Computed values

| compound | symmetry | system | theory | calculated band gap [eV] |
|---|---|---|---|---|
| C12H16CdN2S8 | C2/m | - | CAM-B3LYP+SOC | 5.24 |
| CaNi2AlSi | I-4m2 | on the lattice of CaNi2AlGa | hybrid DFT (HSE06) | 0.00 |